reactant complex of the gas-phase abstraction Ru(CH2CHCHCH2)(PhEt) + Br → Ru(cyclo[C(CH2CH2)CHCHCHCHCH])(CH2CHCHCH2) + HBr, doublet; PhEt: ethylbenzene by ωB97M-V//ωB97X-D3(BJ) (remark: not checked against measurements) → H(298 K) − ΣH(free reactants, 298 K) -117.5 kJ mol⁻¹
CHNH* dissociating to CNH* + H* on Al/Cu-terminated η2-CuAl(001) (b < c < a) by harmonic transition-state theory on RPBE//rev-vdW-DF2 → log10 k_fwd (s⁻¹) at 200 °C -5.3, log10 k_fwd (s⁻¹) at 300 °C -2.1, log10 k_fwd (s⁻¹) at 400 °C 0.2, log10 of the backward rate constant in site⁻¹ s⁻¹ at 300 °C and unit coverages 8.7